| compound | space group | method | remark | result |
|---|---|---|---|---|
| CdCN2 | R-3m, #166 | DFT-r2SCAN | - | quadrupole coupling size (N) 0.649 MHz; highest NQR line (N) 0.487 MHz |
| Bi3OTe3 | P63/m, #176 | r2SCAN+rVV10 | - | field gradient Vzz (Bi) -57.0 ×10²¹ V/m²; field gradient's asymmetry (Bi) 0.70; quadrupole coupling size (Bi) 582 MHz; highest NQR line (Bi) 93.0 MHz; field gradient Vzz (O) -9.30 ×10²¹ V/m²; field gradient's asymmetry (O) 0.00 |
| V2W5Mo | Pbam | DFT-r2SCAN | - | mean Bader charge (V) 0.83 e; mean Bader charge (W) -0.30 e; mean Bader charge (Mo) -0.16 e |
| CaMn2Al9 | P6/mmm | DFT-r2SCAN | - | elastic constant (C11) 191 GPa; elastic constant (C12) 36.0 GPa; elastic constant (C13) 41.1 GPa; elastic constant (C33) 102 GPa; elastic constant (C44) 61.6 GPa |
| BaPuB2O6 | R-3, #148 | DFT-r2SCAN | - | energy of formation -3.05 eV/atom |
| Rh2RuZr5 | Pbam, #55 | DFT-r2SCAN | - | volume 18.7 Å³/atom |
| La3Rh8Bi | R3m | DFT-r2SCAN | - | colour CIELAB (L*) 80; colour CIELAB (a*) 2; colour CIELAB (b*) 2; colour CIELAB (C*) 3 |
| Tl4OBrCl | P21/m, #11 | r2SCAN+rVV10 | - | quadrupole coupling size (Br) 40.1 MHz; highest NQR line (Br) 21.3 MHz; field gradient Vzz (Cl) 1.31 ×10²¹ V/m²; field gradient's asymmetry (Cl) 0.29; quadrupole coupling size (Cl) 2.59 MHz; highest NQR line (Cl) 1.31 MHz |
| RhCuLiF6 | C2/c, #15 | r2SCAN+U | - | energy of formation -2.15 eV/atom |
| Sc8Cu2Ga | C2/m | DFT-r2SCAN | - | elastic constant (C11) 104 GPa; elastic constant (C12) 53.3 GPa; elastic constant (C13) 44.3 GPa; elastic constant (C22) 112 GPa; elastic constant (C23) 51.3 GPa; elastic constant (C33) 94.6 GPa |
| Zn3AuLa | Cmcm, #63 | DFT-r2SCAN | - | permittivity at 633 nm (ε1) -7.8; permittivity at 633 nm (ε2) 16 |
| In3Ir2Zr3 | P-62m, #189 | DFT-r2SCAN | - | elastic constant (C11) 221 GPa; elastic constant (C12) 105 GPa; elastic constant (C13) 102 GPa; elastic constant (C33) 175 GPa; elastic constant (C44) 79.4 GPa |
| GaCd2AgSe4 | I-42m, #121 | r2SCAN+rVV10 | - | electrons per atom (filled shells, Ga 4p) 1.7; electrons per atom (filled shells, Se 4p) 4.9; band centre from the valence band top (filled shells, Se 4p) -2.53 eV |
| GaPd8Mg2 | C2/m, #12 | DFT-r2SCAN | - | volume 15.1 Å³/atom |
| Ca3Rh2Si4 | C2/m | DFT-r2SCAN | metallic, and in good metals electrons carry most of the heat | bulk over shear modulus 1.82; longitudinal sound speed 5.75 km/s; transverse sound speed 3.24 km/s; mean sound speed 3.60 km/s; Debye temperature 398 K; minimum lattice thermal conductivity 0.94 W/(m K) |
| CoCdP4O12 | C2/c, #15 | r2SCAN+U | - | nearest neighbours (P–O) 1.47 Å; nearest neighbours (Co–O) 2.05 Å; nearest neighbours (Cd–O) 2.20 Å |
| Au2RhLa | C2/c, #15 | DFT-r2SCAN | - | energy of formation -0.68 eV/atom |
| Al2S3 | Cmc21, #36 | r2SCAN+rVV10 | - | hole mass (along b) 0.65 m_e; hole mass (along a) 2.5 m_e; hole mass (along c) 3.9 m_e |
| Be2GeSiN4 | I-4 | DFT-r2SCAN | - | electrons per atom (filled shells, N 2p) 4.3; band centre from the valence band top (filled shells, N 2p) -2.94 eV |
| SnCdSCl2 | Cmcm, #63 | r2SCAN+rVV10 | - | bulk over shear modulus 1.91; longitudinal sound speed 3.39 km/s; transverse sound speed 1.88 km/s; mean sound speed 2.09 km/s; Debye temperature 214 K; minimum lattice thermal conductivity 0.47 W/(m K) |
| C3H7N11O2 | Cc, #9 | r2SCAN+rVV10 shifted to the HSE06 gap | - | refractive index at 589 nm (along b) 1.75; refractive index at 589 nm (at 27° from c) 1.94; refractive index at 589 nm (at 46° from a) 2.62 |
| ZnMgScLa | P4mm, #99 | DFT-r2SCAN | - | states at the Fermi level 0.88 per eV per atom |
| VMgLiF6 | P42nm, #102 | r2SCAN+U | - | mean Bader charge (Li) 0.92 e; mean Bader charge (Mg) 1.80 e; mean Bader charge (V) 2.14 e; mean Bader charge (F) -0.81 e |
| HI | C2/c, #15 | r2SCAN+rVV10 shifted to the HSE06 gap | - | refractive index at 589 nm (perpendicular to the ab plane) 1.73; refractive index at 589 nm (along b) 2.04; refractive index at 589 nm (along a) 2.04 |